Simulation summary

- tetragonal WO3 (space group P4/ncc), (100) surface, 13.1 Å film: r2SCAN+rVV10 electron affinity χ 7.5 eV; vs experimental value: WO3 (P21/c): electron affinity 6.4 eV
- (110) ordered PbS₀.₅Se₀.₅ surface (space group #123), 6.0 Å thin film: LDA electron affinity χ 3.2 eV
- InGaN2, (11-20) film, about 8 Å thick (on the ordered crystal's own axes), with As for the outermost In: PBE0@PBE electron affinity χ 3.3 eV
- Pb5S4Se (space group R-3m), (11-20) surface, 8.4 Å film: PBEsol electron affinity χ 3.5 eV
- (112̄0) InAlCTe surface (space group #160), 7.7 Å thin film: PBEsol electron affinity χ 4.0 eV
- (100) TaNbO₅ surface (space group #31), 9.6 Å thin film: PBEsol electron affinity χ 4.1 eV
- (110) zinc blende Si₀.₅Ge₀.₅ surface, 3.9 Å layer with hydrogen surface passivation: PBE electron affinity χ 2.9 eV
- (112̄0) In₂Al₃P₃As₂ surface (space group #160), 4.0 Å thin film: revPBE+D3(BJ) electron affinity χ 3.4 eV
- (010) ordered Hf₀.₅Zr₀.₅O₂ surface (space group #11), 5.4 Å thin film: PBE electron affinity χ 2.1 eV
- Ga3As2Sb (space group Cc), (010) surface, 7.1 Å film: PBEsol electron affinity χ 4.0 eV
- (010) Al₄PAsSb₂ surface (space group #8), 6.2 Å thin film: r2SCAN electron affinity χ 5.0 eV
- NiTiCl₆ (space group #146), 2D sheet, 2 ML: PBE+D3(BJ) electron affinity χ 5.6 eV
- ordered ZrS₀.₅Se₁.₅ (space group #8), 2D sheet, thickness 1 layer: LDA electron affinity χ 5.5 eV
- (100) CsPbBr₃ surface (space group #140), 4.0 Å thin film: LDA electron affinity χ 4.2 eV
- (100) HgSO₄ surface (space group #31), 9.8 Å thin film: PBE electron affinity χ 6.1 eV
- In2GaAl3P3As3 (space group Cm), (010) surface, 6.1 Å film: PBEsol+D3(BJ) electron affinity χ 4.8 eV